Calculated properties

P-decorated Σ9 (221)[11̄0] symmetric tilt grain boundary in fcc Ir, GB solute coverage = 1.13 atoms nm⁻² / DFT-PBEsol (remark: the same calculation in r2SCAN missed its lab check) / segregation energy from its most stable site in bulk Ir (negative if bound) (most stable site): -2.01 eV